Simulation summary

Formula  System  Theory  Remark  Result
CH3N* dissociation to CH2N* + H* on Si-terminated RhSi(011), a MnP-type structure indexed with b < a < c  -  r2SCAN+rVV10//rev-vdW-DF2  not checked against measurements  Δ_rE for separately adsorbed species -0.16 eV
fcc Ir(111)/Si (3.5 atoms/nm²)/fcc Ir(111) interface  from bottom to top, no twist between close-packed directions, aligned leads  r²SCAN  an idealized interface  q_Bader(Si), interlayer average 1.20 e; shortest Si-Ir contact 2.54 Å
CH3CH(CH3)NC(CH3)NC(CH3)CH3* dissociation to CH3CH(CH3)NC(CH3)NC(CH2)CH3* + H* on the NiAl(110) surface exposing both Al and Ni  -  RPBE//rev-vdW-DF2  the reactant is unbound in this method, so this means little  intrinsic activation energy of the surface step, from the adsorbed reactant 0.83 eV
formation of the InH⁺/O⁻ ion pair in electron collisions with free In(O)H molecules  -  B2GP-PLYP-D3(BJ)//ωB97X-D3(BJ)  not checked against measurements  thermochemical onset at 0 K 10.00 eV
clean rutile SnO2(110)  O atom (in ClMoO2; bonded to Mo) of the adsorbed product of the step MoO2Cl2 → MoO2Cl* + Cl*, adsorbate coverage of 0.78 per nm²  HSE06 ΔSCF on r2SCAN+rVV10 geometries  not checked against measurements; the product may have lower forms; less sure, as electrons probably drifted into a level that the hole pulls down  O 1s BE shift (reference: O attached to Mo in MoO2Cl2 vapor) -0.67 eV
clean ruthenium (0001) surface  reaction Ru(EtCp)2 → C14H17Ru* + H* (by C-H scission; Ru(EtCp)2 = bis(ethylcyclopentadienyl)ruthenium) at a full inhibitor layer of methoxytrimethylsilane (bound by SiMe3(OMe) → SiC4H11O* + ½ H2; 2.5 per nm²), supercell area of 1.57 nm²  r2SCAN+rVV10  an unconfirmed saddle  net Bader charge of the reacting C atom at the TS -0.14 e; net Bader charge of the reacting H atom at the TS 0.00 e
clean cobalt (0001) surface  reaction [C2H5O]* + HfCl4 → Cl* + [C2H5O]HfCl3 at a full inhibitor layer of ethanol (bound by EtOH → C2H5O* + ½ H2; 5.4 per nm²), supercell area of 1.47 nm²  optB88-vdW//r2SCAN+rVV10  not checked against measurements  energy change of reaction from isolated reactants to adsorbed products -1.05 eV; reaction energy between isolated reactants and isolated products -0.32 eV
a 5-atom Ni cluster on α-cristobalite SiO2(101) with 4.9 single silanols per nm²  -  r2SCAN+rVV10  this method missed its lab check; reactions weren't searched for, so a lower one may exist  ΔE (surface-bond-breaking vs lowest-energy intact configuration) -0.15 eV